First-principles data

Within r2SCAN+SOC, YRh2Ga2 [P4/nmm] is found to have a near-Fermi-level density of states (DOS, window half-width ≈ 0.2 eV) of 0.482 states/eV per atom. A neutral V_P center in As₂Ba₃P [#189] (vs. pure elements, 36 atoms/cell) was studied in MS-B86bl (remark: doubtful: it includes the strain energy of another functional's geometry), where its formation enthalpy equals 2.04 eV.